## ZrAg$_{2}$TeO$_{6}$(11$\bar{2}$3) slab in #148
DFT (r2SCAN) results
surface formation energy: 1.07 J/m^2

## Au$_{2}$PdLiO$_{4}$ in #10, spin-unpolarized
DFT (r2SCAN) results
ΔH$_{f}$: -0.62 eV/atom

## TiN
r²SCAN+rVV10 results
Wulff-averaged surface energy: 1.818 J/m^2
flatness of the crystal's equilibrium form: 1
elongation ratio of the Wulff shape: 1
E$_{f}$ of a 5 nm nanoparticle: -1.875 eV/atom

## Ru5Rh in Cm, dilute Cu solute
DFT (r2SCAN) results
solution enthalpy ΔH$_{sol}$ of copper: 0.71 eV
solution enthalpy ΔH$_{sol}$ of Cu at the solid solubility limit: 0.71 eV
ΔV$_{rel}$(Cu): -1.1 Å^3
ΔH$_{sol}$(saturation) − ΔH$_{sol}$(elemental reference): 0.00 eV

## Mg$_{2}$K$_{3}$F$_{7}$ in #139
hybrid DFT (HSE06) results
calculated energy band gap: 9.01 eV

## CuRuHf$_{4}$ in #216
DFT (r2SCAN) results
shear elastic modulus: 46 GPa
Young's modulus E: 126 GPa

## Ta2Cu in I4/mcm, (332) surface
DFT (r2SCAN) results
surface formation energy: 2.63 J/m^2

## anhydrite (CaSO4) in Cmcm
DFT (r2SCAN) results
ε$_{elec}$ from r2SCAN: 2.59
measured: electronic permittivity = 2.5 (anhydrite, polycrystal, optical frequencies)